## methyl-terminated amorphous SiO<sub>2</sub> with residual OH (2.8 Si-CH<sub>3</sub> and 1.4 OH per nm²), a model of SiOCH, reaction Hthd → thd* + H* (by O-H scission, opening one of the surface's Si-O bonds; Hthd = 2,2,6,6-tetramethyl-3,5-heptanedione (enol)), 1.45 nm² cell, gas at 10 Pa
transition-state theory on rev-vdW-DF2//r2SCAN+rVV10 results
remark: this method missed its lab check on sticking probabilities; one patch of a glass that a learned potential made; the slab may have a lower form; with estimated vibrations
log10 of the surface reaction rate constant relative to the adsorbed state, k in s⁻¹, T = 250 °C: -6.7